beta-Si3N4 [P63/m], hydrogen–aluminum complex (H_i–Al_Si), total magnetic moment 0 μB for q = 0 and 1 μB for q = -1, metastable configuration at q = -1
functional: DFT-HSE06
remark: one charge is never the lowest (negative U)
configuration-coordinate difference ΔQ between the q = 0 and q = -1 equilibrium geometries: 2.01 amu^½ Å
maximum ionic displacement between the 0 and -1 charge states: 0.19 Å